At the SevenNet-0 (machine-learned potential) level, the (101) surface of InTe (I4/mcm) (5.4 Å film) shows a surface energy σ of 0.10 J m-2.
At the r²SCAN level, the (100) surface of NbCrC (P4/nmm) (4.6 Å film) (remark: doubtful: it includes the strain energy of another functional's geometry) shows a surface energy σ of 3.08 J m-2.
According to GGA-PBE, the (0001) surface plane of omega-hafnium (thickness t = 13.1 Å) (remark: doubtful: it includes the strain energy of another functional's geometry) has a surface energy σ of 1.65 J m-2.
At the MACE-MPA-0+D3(BJ) (machine-learned potential) level, the (11-20) surface plane of HgMgSeTe (R3m) (thickness t = 13.5 Å) shows a surface energy σ of 0.33 J m-2.